gas-phase reaction Ti(NH2)(OMe)3 → Ti(NH2)(OMe)2 + OMe; PBE0-D3(BJ); Ti-O bond length to the leaving ligand in the reactant 1.791 Å; total Wiberg-Mayer bond index to the leaving ligand 0.97; k_rel (relaxed force constant) of the bond undergoing dissociation 360 N/m; QTAIM charge of the leaving ligand in the reactant -0.58 e; electronic dissociation energy to frozen fragments 452 kJ/mol
gas-phase reaction TiF(OH)3 → TiF(OH)2 + OH; PBE0-D3(BJ); Ti-O bond length to the leaving ligand in the reactant 1.790 Å; total Wiberg-Mayer bond index to the leaving ligand 1.02; k_rel (relaxed force constant) of the bond undergoing dissociation 375 N/m; QTAIM charge of the leaving ligand in the reactant -0.57 e; electronic dissociation energy to frozen fragments 485 kJ/mol
gas-phase reaction Ti(NMe2)(OMe)3 → Ti(NMe2)(OMe)2 + OMe; PBE0-D3(BJ); Ti-O bond length to the leaving ligand in the reactant 1.799 Å; total Wiberg-Mayer bond index to the leaving ligand 0.94; k_rel (relaxed force constant) of the bond undergoing dissociation 345 N/m; QTAIM charge of the leaving ligand in the reactant -0.60 e; electronic dissociation energy to frozen fragments 453 kJ/mol
gas-phase reaction TiCl(OMe)3 → TiCl(OMe)2 + OMe; PBE0-D3(BJ); Ti-O bond length to the leaving ligand in the reactant 1.768 Å; total Wiberg-Mayer bond index to the leaving ligand 1.04; k_rel (relaxed force constant) of the bond undergoing dissociation 383 N/m; QTAIM charge of the leaving ligand in the reactant -0.54 e; electronic dissociation energy to frozen fragments 441 kJ/mol
gas-phase reaction TiF(OMe)3 → TiF(OMe)2 + OMe; PBE0-D3(BJ); Ti-O bond length to the leaving ligand in the reactant 1.776 Å; total Wiberg-Mayer bond index to the leaving ligand 1.01; k_rel (relaxed force constant) of the bond undergoing dissociation 377 N/m; QTAIM charge of the leaving ligand in the reactant -0.55 e; electronic dissociation energy to frozen fragments 447 kJ/mol
gas-phase reaction Ti(NMe2)4(OMe2) → Ti(NMe2)4 + Me2O; PBE0-D3(BJ) (remark: a ligand is only loosely held); Ti-O bond length to the leaving ligand in the reactant 4.609 Å; total Wiberg-Mayer bond index to the leaving ligand 0.00; QTAIM charge of the leaving ligand in the reactant -0.01 e; electronic dissociation energy to frozen fragments 22 kJ/mol